Calculated properties

| Formula | Symmetry | Method | Theoretical E_gap [eV] |
|---|---|---|---|
| Pd6P | #14 | r2SCAN | 0.0 |
| PdAuSn4 | P21/c | r2SCAN | 0.0 |